At the r2SCAN+rVV10 level, the reaction O-H* + O-Al(OH)2* → (O)2Al(OH)* + H2O (condensation; following O-H* + AlMe3 → O-AlMe2* + CH4 and then O-AlMe2* + H2O → O-AlMe(OH)* + CH4 and then O-AlMe(OH)* + H2O → O-Al(OH)2* + CH4; the grafted Al is bonded to one O and one OH of the surface) on hydroxylated α-Al2O3(0001), with 15.3 bridging OH per nm² (computational cell spanning 1.37 nm^2) shows a highest occupied orbital energy E_HOMO of the reacted slab (vacuum level at zero, any gaseous product desorbed) of -5.91 eV, a lowest unoccupied energy level of the product slab with respect to vacuum, without any gaseous by-product of -0.83 eV and a change in slab dipole per cell along the outward normal from before to after the step, once any volatile product has left of -0.17 e Å. At the r2SCAN level, Pt_Nb substitutional defect in amorphous Ni60Nb40 (averaged over the different sites) (remark: not checked against measurements; a learned potential made the glass; only 2 sites gave a value) shows a substitutional formation energy referenced to bulk Pt and bulk Nb of -0.81 eV. According to rev-vdW-DF2, the transition state for diffusion of C into the Al-terminated γ-TiAl(110) surface (indices of the four-atom cell, 1.5 C atoms/nm², between its most stable site on the surface and that up to 2.15 Å deep) has a maximum host-atom displacement Δr_max of 0.52 Å and an energy penalty for host lattice deformation of 1.27 eV. According to RPBE on r2SCAN geometries, the recoil ejection of SiCl from the surface of α-cristobalite SiO2(101) with 4.9 single silanols per nm², then modified (added HCl: 0.6 per nm²) (kick along the outward normal to the group SiCl as a whole, which has 3 Si-O bonds to the surface and whose Si lies 3.51 Å below the highest atom, 1.63 nm² cell at 0 K) (remark: not checked against measurements) has a frozen-geometry removal energy E_rem of neutral SiCl of 14.36 eV. According to r2SCAN, an Au interstitial (Au_i) in WO3 [P2_1/c] (remark: a lower state may be missing; the spin is unsure) has a number of unpaired electrons in the +4 charge state of 1, a number of unpaired electrons in the +3 charge state of 0.0, a number of unpaired electrons in the +2 charge state of 1 and a number of unpaired electrons in the +1 charge state of 0.0. According to RPBE on r2SCAN geometries, Mn diffusion by exchange with a vacancy in TiRu [Pm-3m] (Ti-substitutional, in a pair with V_Ti, rich limits at Δμi = 0 or zero vacancy formation energy, whichever is reached first, without other compounds) (remark: the same calculation in r2SCAN missed its lab check; may not be converged with the cell's size; an upper bound; a lower path may be missing; diffusion in real samples may be far faster) has an activation energy of diffusion with equilibrium vacancies, Ru-rich of 4.53 eV and an activation energy of diffusion with equilibrium vacancies, Ti-rich of 6.01 eV. At the r2SCAN on HSE06 geometries level, Sc substituting for Zr (Sc_Zr) in monoclinic ZrO2 [P2_1/c] (charge 0, spin 1/2, about C1 symmetry, nucleus: Zr with 7 O at 2.04 to 2.24 Å, 2.17 Å from the atom with the most spin) (remark: a lower, rearranged state exists; the isotropic part is numerically unsure by about 3 MHz; the isotropic part lacks core polarization; in a test radical the isotropic part was over 25% off the all-electron value) shows a ⁹¹Zr Fermi contact term A_iso of 10.1 MHz. According to harmonic transition-state theory on RPBE//rev-vdW-DF2, NH* → H* + N* on Al-terminated Ni2Al3(10-11) has a log10(kf/s⁻¹) at 200 °C of -0.4, a log10(kf/s⁻¹) at 300 °C of 2.0, a log10(kf/s⁻¹) at 400 °C of 3.7 and a 300 °C reverse rate constant per site at unit coverages, log10(k/s⁻¹) of -2.6.